r²SCAN+rVV10 run on β-Si3N4(0001) with 6.0 NH2 and 6.0 NH per nm², reaction N-H* + Ta(NtBu)(NEt2)3 → N-Ta(NHtBu)(NEt2)3* (addition across a double bond), 1.50 nm² cell finished: length of the newly formed H–N bond in the product = 1.02 Å, length of the newly formed Ta–N bond in the product = 2.24 Å